DFT results

We ran DFT (r2SCAN) on Mo3RuCN (space group Imm2, no. 44) (-0.5% uniaxial strain along [100]) and found that its distance from Ru to its farthest first-shell neighbor is 2.154 Å and its average lateral strain is 0.146 %.
We ran DFT (r2SCAN) on Ru4NiCu3Al8 (space group Amm2) and found that its distance from Ru to its farthest first-shell neighbor is 3.055 Å.
We ran DFT (r2SCAN) on Ru3Ga2B2 (space group Cmmm) (+1.2% uniaxial strain along [001]) and found that its distance from Ru to its farthest first-shell neighbor is 2.550 Å and its average lateral strain is -0.382 %.
We ran DFT (r2SCAN) on MoRu5 (space group Cmmm, no. 65) (at 1.5 GPa) and found that its distance from Ru to its farthest first-shell neighbor is 2.721 Å and its dilatation ΔV/V is -0.459 %.
When RuO4 (ruthenium tetraoxide) (space group C2/c, no. 15) (-2% biaxial strain in the (100) plane) is calculated with r²SCAN+D3(BJ), the distance from Ru to its farthest first-shell neighbor is 1.688 Å and the out-of-plane strain normal to (100) is 1.149 %.
When Ti3Nb2Ru3 (space group Cmmm) is calculated with DFT (r2SCAN), the distance from Ru to its farthest first-shell neighbor is 2.742 Å.
When ZrRuSi (space group Pnma, no. 62) (-1.2% uniaxial strain along [001]) is calculated with DFT (r2SCAN), the distance from Ru to its farthest first-shell neighbor is 2.491 Å and the average lateral strain is 0.510 %.
We ran DFT (r2SCAN) on Tl2RuCl2Br4 (space group C2/m) (-1.5% biaxial strain in the (010) plane) and found that its distance from Ru to its farthest first-shell neighbor is 2.510 Å and its out-of-plane strain normal to (010) is 1.705 %.
When Nb3Mo2Ru (space group Cmmm) is calculated with DFT (r2SCAN), the distance from Ru to its farthest first-shell neighbor is 2.784 Å.
We ran DFT (r2SCAN) on IrRu5 (space group Cmmm, no. 65) (at 12 GPa) and found that its distance from Ru to its farthest first-shell neighbor is 2.665 Å and its dilatation ΔV/V is -3.190 %.
When Ru3Co2Rh3 (space group Pmm2, no. 25) (at 2.5 GPa) is calculated with DFT-PBEsol, the distance from Ru to its farthest first-shell neighbor is 2.658 Å and the dilatation ΔV/V is -0.828 %.
We ran DFT (r2SCAN) on CrIr3Ru2 (space group Amm2, no. 38) and found that its distance from Ru to its farthest first-shell neighbor is 2.739 Å.
We ran DFT (r2SCAN) on V6CrRu (space group Cmmm, no. 65) (at 5 GPa) and found that its distance from Ru to its farthest first-shell neighbor is 2.558 Å and its dilatation ΔV/V is -2.088 %.
When RuPt4NiSi4 (space group Amm2) is calculated with DFT (r2SCAN), the distance from Ru to its farthest first-shell neighbor is 2.762 Å.
When DyRu2BP (space group Cmcm, no. 63) (-1.5% biaxial strain in the (001) plane) is calculated with DFT-PBEsol, the distance from Ru to its farthest first-shell neighbor is 1.904 Å and the out-of-plane strain normal to (001) is 1.318 %.
When Ru4Rh2NiAl7 (space group C2/m, no. 12) (at 12 GPa) is calculated with DFT (r2SCAN), the distance from Ru to its farthest first-shell neighbor is 2.943 Å and the dilatation ΔV/V is -4.914 %.
When Ti5TaRu6 (space group Cmmm, no. 65) is calculated with DFT (r2SCAN), the distance from Ru to its farthest first-shell neighbor is 2.694 Å.
When C8H7ClO2Ru (space group P-1) is calculated with r²SCAN+D3(BJ), the distance from Ru to its farthest first-shell neighbor is 1.858 Å.
When Ta2Ru (space group C2/m, no. 12) (+2.4% uniaxial strain along [100]) is calculated with DFT (r2SCAN), the distance from Ru to its farthest first-shell neighbor is 3.372 Å and the average lateral strain is -0.738 %.
When RuWO5 (space group Amm2, no. 38) is calculated with DFT (r2SCAN), the distance from Ru to its farthest first-shell neighbor is 2.110 Å.
When Ru7Pt (space group Fmm2, no. 42) (+2% uniaxial strain along [010]) is calculated with DFT (r2SCAN), the distance from Ru to its farthest first-shell neighbor is 2.723 Å and the average lateral strain is -0.429 %.
When Ir6NiRu (space group Cmmm, no. 65) (-1.2% biaxial strain in the (001) plane) is calculated with DFT (r2SCAN), the distance from Ru to its farthest first-shell neighbor is 2.712 Å and the out-of-plane strain normal to (001) is 0.808 %.
When TiRuSi (space group Pnma, no. 62) (-1% uniaxial strain along [010]) is calculated with DFT (r2SCAN), the distance from Ru to its farthest first-shell neighbor is 2.408 Å and the average lateral strain is 0.341 %.
We ran DFT (r2SCAN) on Ru7Al3 (space group C2/m) (at 4 GPa) and found that its distance from Ru to its farthest first-shell neighbor is 3.091 Å and its dilatation ΔV/V is -1.506 %.
We ran DFT (r2SCAN) on La4Ru4AlGa (space group C2, no. 5) (+2.4% biaxial strain in the (100) plane) and found that its distance from Ru to its farthest first-shell neighbor is 3.304 Å and its out-of-plane strain normal to (100) is -2.420 %.
We ran DFT (r2SCAN) on Ru2CuAl6 (space group C2/c, no. 15) (-1.5% uniaxial strain along [010]) and found that its distance from Ru to its farthest first-shell neighbor is 2.531 Å and its average lateral strain is 0.602 %.
When ZrRu3N4 (space group Cmmm, no. 65) is calculated with DFT (r2SCAN), the distance from Ru to its farthest first-shell neighbor is 2.190 Å.
We ran DFT (r2SCAN) on WMoRu5Ag (space group Amm2, no. 38) (+2.4% biaxial strain in the (001) plane) and found that its distance from Ru to its farthest first-shell neighbor is 2.874 Å and its out-of-plane strain normal to (001) is -1.856 %.